| formula | method | remark | sum of migration energy along [1-10] and any defect formation energy [eV] | sum of migration energy along [11-4] and any defect formation energy [eV] | change in diffusion activation energy from bulk to boundary (direction of lowest activation energy) [eV] | segregation-corrected activation energy difference, Q$_{gb}$ + E$_{seg}$ − Q$_{bulk}$ (easiest direction) [eV] |
|---|---|---|---|---|---|---|
| Cu diffusion in the Σ9 symmetric tilt grain boundary of fcc Ir with (221) boundary plane and [1-10] tilt axis | r2SCAN | this method missed its lab check | 2.40 | 2.99 | -1.61 | -1.82 |